Computed values

crystal & space group & case & functional & remark & result \\
\hline
MgTa4Rh5 & P4/mmm & neutral Ta vacancy (site 2 of 2), 40-atom cell, from the pure elements & PET-MAD-S 1.6 (machine-learned potential) & - & defect formation enthalpy ΔHf 1.67 eV \\
Ba3Ru2BiO9 & P-3m1 & neutral O vacancy (next to 2 Ru), 30-atom cell & r2SCAN & - & electronic density of states near the Fermi level (within about 0.4 eV) 0.597 states/eV per atom \\
WSi3O8 & Immm, No. 71 & - & PBEsol & doubtful: the cell and its end members may not have kept one structure & E_mix (ref. SiO2 and WO2, both P42/mnm) 199.0 meV/atom \\
ordered Cd0.5Hg0.5Se0.25Te0.5S0.25 & Cm, No. 8 & - & r2SCAN & - & computed electronic band gap 0.00 eV \\